Calculated properties

## Sn4AgPt3Sr2 (P-4m2), neutral silver on the platinum site (4-fold site), 30-atom cell
mBEEF results
density of states within about 0.4 eV of the Fermi level: 0.417 states/eV per atom

## ScZr2Fe (Pnma), (110) surface, 7.7 Å film
DFT-r2SCAN results
calculated band gap: 0.00 eV

## KIrS2 (P-3m1), (11-20) surface, 7.3 Å film
DFT-r2SCAN results
surface energy: 0.91 J/m²

## LaRh2Zn5 (Immm), Ga substituting for Zn (9-fold site), 1 in 20
WC results
density of states within about 0.4 eV of the Fermi level: 0.477 states/eV per atom

## AlGa4N2P3 (R3m), germanium at the gallium position (site 3 of 4), 1 in 12
PET-OMat-S (machine-learned potential) results
substitution energy: 1.16 eV

## CoGe (R-3m)
DFT (LDA) results
density of states within about 0.4 eV of the Fermi level: 0.786 states/eV per atom
spin polarisation near the Fermi level: -31.28 %
largest spin moment on one atom: 0.623 μB

## Ir4Ru5 (I4/mmm)
DFT (LDA) results
calculated band gap: 0.00 eV

## SnPb2S2Se (P-3m1), antimony at the selenium position, 1 in 4
DFT-PBEsol results
remark: doubtful
substitution energy: 1.70 eV

## ordered Ba0.5Ca0.5FeO3 (P4/mmm), strontium at the calcium position, 1 in 4
DFT-PBEsol results
substitution energy: -0.16 eV

## Hg3BeTe4 (I-42m)
DFT-r2SCAN results
volume: 31.7 Å³ per atom

## GaZnAg (P3m1)
DFT-PBEsol results
bulk modulus: 90 GPa

## YMgGe(001) surface (I4/mmm), 22.7 Å film
DFT-PBEsol results
surface energy: 0.97 J/m²

## AlPd8Fe2 (C2/m)
MACE-MPA-0 (machine-learned potential) results
energy of formation: -0.27 eV per atom

## alpha-As2Te3, cadmium at the arsenic position (6-fold site), 1 in 12
r2SCAN+D3(BJ) results
remark: doubtful
substitution energy: -0.30 eV

## Co3Pt (I4/mmm), (100) surface, 9.0 Å film
MEAM (force field) results
surface energy: 2.28 J/m²

## AlZnY2(110) surface (Fm-3m), 7.5 Å film
DFT-r2SCAN results
work function: 3.73 eV

## W3Ta2S8Se2 (Cm)
DFT-r2SCAN results
remark: doubtful: it includes the strain energy of another functional's geometry
energy of formation: -0.98 eV per atom

## Ti2SiAsTe2 (P-4m2), sheet, 1 layer
HSE06+D3(BJ) results
remark: doubtful: it includes the strain energy of another functional's geometry
energy of formation: -0.64 eV per atom

## Sn2AuNi2Sb2(10-11) surface (R-3m), 11.0 Å film
DFT (LDA) results
density of states within about 0.2 eV of the Fermi level: 0.545 states/eV per atom

## Ca5Cu2Cd (I4/mcm), neutral Cu vacancy, 32-atom cell
DFT (LDA) results
density of states within about 0.4 eV of the Fermi level: 0.772 states/eV per atom

## ZnRhMg (I4/mmm)
PET-OMat-S (machine-learned potential) results
lowest optical phonon at the zone centre (negative if imaginary): 103.8 cm⁻¹

## CsNaHgTe2 (C2/m), neutral Na vacancy, 30-atom cell, from the pure elements
SevenNet-0 (machine-learned potential) results
defect formation energy: 1.76 eV

## In3Rh2La2(100) surface (C2/m), 14.1 Å film
N12 results
density of states within about 0.2 eV of the Fermi level: 0.793 states/eV per atom

## Zr2TiGa2 (P4/mbm), (100) surface, 10.5 Å film
DFT-r2SCAN results
net moment: 0.49 μB per atom